{"formula": "(110) ordered Sn₀.₅Ge₀.₅O₂ surface", "sg": "I4₁md", "case": "9.4 Å slab", "xc": "DFT (PBE)", "mean distance to the closest neighbouring atom [Å]": 1.915, "slab thickness between the outermost nuclei [Å]": 9.089, "shortest interatomic distance d_min [Å]": 1.835}